α-gallium(III) nitride, phosphorus substituting for nitrogen next to manganese substituting for gallium (P_N–Mn_Ga), charge +2, spin 1, about C3v symmetry, nucleus: N with 1 Mn at 1.80 Å and 3 Ga at 2.02 to 2.04 Å, 1.8 Å from the atom with the most spin, mean of 3 alike | hybrid DFT (HSE06) | isotropic ¹⁴N hyperfine coupling a -4.18 MHz | axial ¹⁴N hyperfine coupling b (A∥ = a + 2b) -2.57 MHz | quadrupole coupling eQVzz/h of ¹⁴N 0.79 MHz | field-gradient asymmetry η 0.70 | net spin on the atom (in its Voronoi cell) -0.086 electrons | net s spin on the atom (in its PAW sphere) -0.005 electrons
2H-aluminum nitride, zinc substituting for aluminum next to oxygen substituting for nitrogen (Zn_Al–O_N), charge +1, spin 1/2, about Cs symmetry, nucleus: N with 3 Al at 1.86 to 1.90 Å and 1 Zn at 1.92 Å, 3.26 Å from the atom with the most spin, mean of 2 alike | r2SCAN on HSE06 geometries (remark: in a test radical the isotropic part was over 25% off the all-electron value) | isotropic ¹⁴N hyperfine coupling a 5.38 MHz | axial ¹⁴N hyperfine coupling b (A∥ = a + 2b) 5.31 MHz
zinc-blende boron nitride, hydrogen at an interstitial site next to magnesium substituting for boron (H_i–Mg_B), charge +1, spin 1/2, about Cs symmetry, nucleus: N with 3 B at 1.50 to 1.52 Å and 1 Mg at 1.83 Å, 2.99 Å from the atom with the most spin, mean of 2 alike | r2SCAN on HSE06 geometries (remark: probably depends on the cell's size; in a test radical the isotropic part was over 25% off the all-electron value) | isotropic ¹⁴N hyperfine coupling a 2.31 MHz | axial ¹⁴N hyperfine coupling b (A∥ = a + 2b) 2.83 MHz